HSE run on CdTi(PO4)2 in C2/m finished: calculated E_g (direct) = 3.93 eV, calculated electronic band gap E_g with SOC included = 3.90 eV
HSE run on CaRuO4 (calcium ruthenium oxide) in I4_1/amd finished: calculated E_g (direct) = 2.53 eV